First-principles data

Task: estimate the HSE06 on r2SCAN geometries result for an In atom (neighbours O at 2.08, 2.15, 2.17, 2.17 and 2.25 Å; nearest metal Zn at 3.04 Å; 5.01 Å from the defect) at an O vacancy (charge +1; the missing O was bonded to 1 In and 2 Zn; nearest metals In at 2.0 Å, Zn at 2.5 Å, Zn at 2.9 Å, Zn at 2.9 Å and Zn at 3.0 Å) in a-InGaZnO (In:Ga:Zn = 1:3:6) (remark: not checked against measurements; a learned potential made the glass; it may ionize in a larger cell; this method's Ga and In couplings were 30 to 70% too small in two measured radicals; the isotropic part lacks core polarization; this form is never the stable one in HSE06).
Answer: ¹¹⁵In Fermi contact hyperfine coupling 243 MHz, ¹¹⁵In hyperfine coupling tensor principal component (smallest in magnitude) 236 MHz, ¹¹⁵In A-tensor principal value (middle by absolute value) 236 MHz and principal value of A(¹¹⁵In) with the largest magnitude 257 MHz

Q: What does rev-vdW-DF2 give for CH2CO on the (0001) surface of ruthenium (remark: this method missed its lab check)?
A: The adsorption energy (negative values indicate binding) is -2.08 eV and the formation energy relative to CH4(g), H2O(g) and H2(g) is 1.78 eV.

Task: estimate the RPBE//rev-vdW-DF2 result for Mo(C6H6)2 on the (110) surface of molybdenum precovered with 4.6 oxygen atoms per nm² (1.75 nm² cell) (remark: the same calculation in rev-vdW-DF2 missed its lab check on clean surfaces).
Answer: adsorption energy (negative values indicate binding) 0.06 eV and change in adsorption energy relative to the clean surface (positive = weaker binding) 0.22 eV

Task: estimate the PBEsol on rescaled r2SCAN geometries result for cubic ZrN (Fm-3m, cubic) (remark: not checked against measurements).
Answer: ballistic conductance per cross-sectional area of the bulk crystal for [110] transport at room temperature 1.14 ×10¹⁵ S/m²

Task: estimate the DFT (r2SCAN) result for an O atom (bonded to 1 In, 1 Ga and 1 Zn; 3.32 Å from the defect) at an O vacancy holding one H (charge +1; as H on metal; the missing O was bonded to 3 In; nearest metals In at 2.0 Å, In at 2.3 Å, In at 2.5 Å, Zn at 3.6 Å and In at 3.7 Å) in a-InGaZnO (In:Ga:Zn = 3:1:2) (remark: such values missed their lab check; a learned potential made the glass).
Answer: nuclear quadrupole coupling constant C_Q of ¹⁷O -4.92 MHz and quadrupolar asymmetry parameter ηQ 0.48

Task: estimate the r2SCAN (VASP) result for Bi on Ge's site at the extrinsic stacking fault on (111) in Ge (Fd-3m) (charge 0, with its carrier, as in a heavily doped crystal).
Answer: Bader charge on Bi at the site closest to the fault plane 0.1 e, minimum Bi–Ge separation for the site nearest the fault plane 2.691 Å, Bi off-site displacement (site nearest the fault plane) 0.00 Å, Bader charge on Bi in the bulk-like region far from the fault 0.1 e, shortest nearest-neighbour distance d(Bi–Ge) at a site remote from the fault 2.699 Å and off-center displacement of Bi far from the fault 0.00 Å

Q: What does transition-state theory on rev-vdW-DF2//r2SCAN+rVV10 give for H2 adsorbed on a full inhibitor layer of trimethoxy(phenyl)silane (bound by SiPh(OMe)3 + H* → SiC8H11O2* + CH4O; 2.1 per nm²) on amorphous SiO2 with 4.1 OH per nm² (1.45 nm² cell, gas at 10 Pa) (remark: r2SCAN+rVV10 missed its lab check on layers' densities and losses; one patch of a glass that a learned potential made; the slab has a lower form)?
A: The log10(equilibrium coverage) of the molecularly adsorbed species at 250 °C, as a fraction of sites and with reactions neglected is -7.2.

Task: estimate the harmonic transition-state theory on rev-vdW-DF2 result for the reaction AlHI* → AlH* + I* on Al/Ir-terminated IrAl(110) (remark: this method missed its lab check on barriers; a bond is so stretched that an adsorbate may be little more than its pieces; the barrier may be far too high, as the path may not begin at the reactant's lowest pose; DFT didn't follow the whole path; the saddle is mainly another motion than the bond's breaking).
Answer: log₁₀ of the forward rate constant kf (s⁻¹) at 200 °C 4.1, log₁₀ of the forward rate constant kf (s⁻¹) at 300 °C 5.5 and log₁₀ of the forward rate constant kf (s⁻¹) at 400 °C 6.5

Q: What does rev-vdW-DF2 give for SiI2OH* on mixed Ru/Si-terminated RuSi(110) (CsCl structure) (remark: this method missed its lab check)?
A: The reaction energy of formation from gaseous H2O, SiH4, HI and H2 is -4.39 eV.

Q: What does r2SCAN+rVV10 give for Mn interstitial within a freestanding 2H-WS2 monolayer (remark: the same atoms are lower as another defect; such values missed their lab check)?
A: The double acceptor level (1-/2-) above Ev is 2.56 eV, the double acceptor level (1-/2-) below Ec is -0.58 eV and the (-1/-2) charge transition level relative to the vacuum level is -3.39 eV.

Task: estimate the r2SCAN+rVV10 result for an inhibitor layer of benzoic acid (bound by PhCOOH → C7H5O2* + ½ H2) on W (110), bare (1.48 nm² cell) (remark: this method missed its lab check on layers' densities and losses).
Answer: reaction energy per additional molecule on increasing the coverage from 0 to 0.7 nm⁻² -4.40 eV, reaction energy per additional molecule on increasing the coverage from 0.7 to 1.3 nm⁻² -4.75 eV, reaction energy per additional molecule on increasing the coverage from 1.3 to 2 nm⁻² -4.76 eV and reaction energy per additional molecule on increasing the coverage from 2 to 2.7 nm⁻² -1.25 eV

Q: What does RPBE//rev-vdW-DF2 give for the elementary step Ti(CH3)* → Ti* + CH3* on the N/Ti-terminated TiN(100) slab (remark: this method puts whole depositions too far uphill)?
A: The ΔE of reaction with adsorbates at infinite separation is 0.88 eV.

Task: estimate the r2SCAN+rVV10//rev-vdW-DF2 result for solid Er(iPr-guan)3 (molecular crystal, space group P-1, 2 formula units per primitive cell) (remark: the same calculation in rev-vdW-DF2 missed its lab check on differences between like compounds).
Answer: static sublimation energy without vibrational contributions 159.3 kJ/mol and subl. enthalpy (298 K, ΔE_static − 2RT approximation) 154.3 kJ/mol

Task: estimate the rev-vdW-DF2 result for the conversion of surface-bound cyclopentadienyl into surface-bound cyclo[CCHCHCHCH] and an adsorbed hydrogen atom on the Co/Si-terminated (110) face of CoSi2 (remark: this method missed its lab check).
Answer: Ea from the adsorbed reactant 1.23 eV

Task: estimate the ωB97X-D3(BJ) result for the transition state of the gas-phase reaction Hf(MeCp)2(CH3)2 + HOSiH2OSiH2OH → Hf(OSiH2OSiH2OH)(MeCp)(CH3)2 + MeCpH (singlet path; second reactant: a molecular model of a pair of neighbouring silanols; surface modeled: silica; MeCpH: 1-methylcyclopentadiene) (remark: another of the model's groups binds in the highest saddle, which may lie too low).
Answer: length of the breaking Hf–C bond 3.32 Å, Mayer bond order (MBO) of the Hf–C bond being broken 0.30, length of the breaking H–O bond 1.17 Å, Mayer bond order (MBO) of the H–O bond being broken 0.41, length of the developing hafnium–oxygen bond 2.19 Å and Mayer bond order between the bond-forming Hf and O atoms 0.50

Task: estimate the a collision-limit estimate on r2SCAN-D4//PBE0-D3(BJ) result for the gas-phase reaction NiCl2(cod) → NiCl2 + cod (cod: 1,5-cyclooctadiene) (remark: not checked against measurements; a ground state's spin is unsure).
Answer: upper bound on log10(k∞/s⁻¹) at 200 °C 4.1, upper bound on log10(k∞/s⁻¹) at 300 °C 6.5 and upper bound on log10(k∞/s⁻¹) at 400 °C 8.2

Q: What does rev-vdW-DF2 on r2SCAN+rVV10 geometries give for one tin atom on a free-standing graphene sheet with a double-vacancy defect (remark: not checked against measurements; a trap on the path costs more to leave; the highest hop lies on one face, not in the crossing; leaving the opening costs more)?
A: The Eb for penetration through the sheet, from the landing site is 0.42 eV.

Task: estimate the r2SCAN+rVV10 result for Ge:Hf0.5Zr0.5O2, tetragonal P42/nmc, 3.12% cation-site substitution with 1.56% O-site vacancies that are not charge-compensated (stress-free, one quasi-random Zr16Hf15GeO63 cell) (remark: this method missed its lab check; the tetragonal cell is distorted, and is tetragonal only on average).
Answer: energy above the polar orthorhombic phase (Pca2_1) 26.4 meV per formula unit

Q: What does RPBE on rescaled rev-vdW-DF2 geometries give for a single Ag-for-Ta substitution 4.2 Å under the terminating Si plane of TaSi2(10-12) (remark: the same calculation in rev-vdW-DF2 missed its lab check on pure metals)?
A: The energy to replace one tantalum atom with silver using the elemental solids as reservoirs is 3.70 eV.

Task: estimate the optB88-vdW//rev-vdW-DF2 result for the reaction AlHCl* → AlH* + Cl* on Al/Co-terminated CoAl(110) (remark: the same calculation in rev-vdW-DF2 missed its lab check).
Answer: Ea from the adsorbed reactant 0.96 eV

Q: What does r2SCAN+rVV10 give for a single Cu adatom on freestanding graphene with a trivacancy (V3) (where it lands) (remark: this method missed its lab check)?
A: The atom-to-midplane distance of the sheet is 0.00 Å.

Q: What does HSE06 on r2SCAN geometries give for an O atom (bonded to 1 In and 2 Ga; 2.81 Å from the defect) at an O vacancy holding one H (charge -1; as H on metal; the missing O was bonded to 1 In, 1 Ga and 1 Zn; nearest metals In at 1.5 Å, Ga at 1.6 Å, Ga at 2.6 Å, Ga at 3.5 Å and Ga at 3.6 Å) in amorphous-phase InGaZnO4 (remark: such values missed their lab check; a learned potential made the glass; the structure isn't a minimum in HSE06; metals trap two of the electrons, and in HSE06 such forms are almost never as stable as charge +1)?
A: The nuclear quadrupole coupling constant C_Q of ¹⁷O is 3.49 MHz.

Task: estimate the rev-vdW-DF2//r2SCAN+rVV10 result for N2 on clean Cu2O(111) (coverage 0.81 per nm², intact) (remark: distant slab atoms move, so it may depend on the cell's size; the surface is metastable, as it has a lower form).
Answer: E_ads (negative for stable adsorption) -0.68 eV

Q: What does LAK on r2SCAN geometries give for an O atom (bonded to 3 In; to 4 In without the defect; 2.91 Å from the defect) at an O vacancy (charge +2; the missing O was bonded to 2 In and 1 Ga; nearest metals In at 2.3 Å, Ga at 2.4 Å, In at 2.4 Å, In at 2.7 Å and Ga at 3.5 Å) in a-InGaZnO (In:Ga:Zn = 2:1:1) (remark: such values missed their lab check; a learned potential made the glass; includes a lasting rearrangement of the glass)?
A: The nuclear quadrupole coupling constant C_Q of ¹⁷O is 3.89 MHz.

Task: estimate the rev-vdW-DF2//r2SCAN+rVV10 result for the reaction O-[C3H9Si]* + Hf(NMe2)4 → O-Hf(NMe2)3* + [C3H9Si]NMe2 (Hf(NMe2)4 = tetrakis(dimethylamido)hafnium) at a full inhibitor layer of (dimethylamino)trimethylsilane (bound by SiMe3(NMe2) + H* → SiC3H9* + C2H7N; 3.9 per nm²), less one molecule per cell, on non-crystalline Ta2O5 with 4.7 surface OH groups per square nanometer (1.27 nm² cell) (remark: not checked against measurements; from a constrained structure, not a true saddle; one patch of a glass that a learned potential made; the slab has a lower form).
Answer: ETS relative to the separated reactants 1.46 eV and Ea from the adsorbed state 2.02 eV

Task: estimate the PBE0-D3(BJ) on r2SCAN+rVV10 geometries result for the reaction Ge-S + H2O → Ge-OH + H-S of one molecule with one Ge-S bond in vitreous GeS2 (mean over 3 typical bonds) (remark: barely checked against measurements; a learned potential made the glass; probably about 0.2 eV too low, to judge by coupled cluster on molecules; a higher saddle may lie on the way; at some sites a higher saddle may lie on the way; at some sites it includes the molecule's move from another atom, where it may react more easily).
Answer: activation barrier ΔE‡ referenced to the molecule's most stable precursor state at the bond 1.03 eV

Q: What does CCSD(T)//ωB97X-D3(BJ) give for gaseous OsO2F2 (name: difluorodioxoosmium) (remark: not checked against measurements)?
A: The IE_v is 10.76 eV, the adiabatic ionization energy (AIE) is 10.46 eV, the electron affinity (vertical) is 2.00 eV, the adiabatic electron affinity is 3.07 eV and the vertical photodetachment energy of the anion is 3.76 eV.

Q: What does r2SCAN+rVV10//rev-vdW-DF2 give for the splitting of surface-bound BHOCH(CH2N(CH3)2)(CH3) into surface-bound BOCH(CH2N(CH3)2)(CH3) and one hydrogen adatom on the (111) face of nickel (remark: not checked against measurements)?
A: The ΔE of reaction with adsorbates at infinite separation is -0.34 eV.

Q: What does B2GP-PLYP-D3(BJ)//ωB97X-D3(BJ) give for the gas-phase dissociative ionization e⁻ + SnH(OMe) → SnH + OCH3⁺ (rearranged) + 2 e⁻ (remark: not checked against measurements)?
A: The thermodynamic threshold (T = 0 K) is 10.50 eV.

Task: estimate the r2SCAN-D4//ωB97X-D3(BJ) result for the gas-phase dissociation Ge(OEt) → Ge + OEt (remark: not checked against measurements; an atom's spin-orbit lowering may be too small; a structure keeps a stray imaginary mode).
Answer: BDE(0 K) 3.59 eV

Q: What does DFT (LDA) give for rock-salt MgO with 2 Be for Mg in 16 formula units (one quasi-random cell, (001) film at -1% biaxial strain, space group P1) (remark: not checked against measurements)?
A: The ΔE_strain relative to the unstrained structure is 3.3 meV per formula unit and the mean in-plane stress σ∥ (tension positive) is -3.0 GPa.

Q: What does r2SCAN ΔSCF on r2SCAN+rVV10 geometries give for a C atom (bonded to 3 H and C) of intact adsorbed EtSH on bare (111)-oriented rhodium surface (coverage 1.01 per nm²) (remark: its lab check passed, but had no case like this; at best metastable, as a reacted form is lower; the hole is probably overscreened in this small cell)?
A: The C 1s XPS peak position on a Fermi-referenced binding-energy scale calibrated with one measured line is 285.12 eV.